the decomposition of surface-bound CH₂CH₂OH to surface-bound CHCH₂OH and hydrogen adatom on Ru(0001) was studied in rev-vdW-DF2, where its carbon-hydrogen distance in the activated complex (bond being broken) equals 1.63 Å, its magnitude of the TS imaginary frequency with the slab atoms held fixed equals 808 cm-1, its transition-state net Bader charge of the adsorbate equals -0.34 e and its E_ZPE(TS) − E_ZPE(IS) equals -0.13 eV.